When tetragonal RbMnSb (rubidium manganese antimonide) [P4/nmm] (biaxial ε∥ = +1.5%, (001) plane) is calculated with SevenNet-0 (machine-learned potential), the strain-induced change in total energy is 1.560 meV per atom and the direction-averaged in-plane stress σip (positive for tension) is 0.490 GPa.
We ran PET-OMAD-S (machine-learned potential) on trigonal InGa2P3 (indium gallium phosphide) [P3m1] (biaxial ε∥ = -1.2%, (11-20) plane) and found that its strain-induced change in total energy is 2.860 meV per atom and its direction-averaged in-plane stress σip (positive for tension) is -1.774 GPa.
When Sn3Ge5 [Cm] (+4.5% shear strain between [010] and [100]) is calculated with GFN1-xTB (tight binding), the strain-induced change in total energy is -5.267 meV per atom and the stress in shear is 1.274 GPa.
We ran HSE06 on monoclinic WMoSi4 (tungsten molybdenum silicide) [P2] (ε_biax = +3% in the (001) plane, all other strains zero) (remark: doubtful: it includes the strain energy of another functional's geometry) and found that its strain-induced change in total energy is 38.23 meV per atom.